When Na₂H(BH₄) (space group R3m) is calculated with r²SCAN, the bulk modulus is 20 GPa.

When stoiberite (Cu₅V₂O₁₀) is calculated with r2SCAN+U, the bulk modulus is 53 GPa.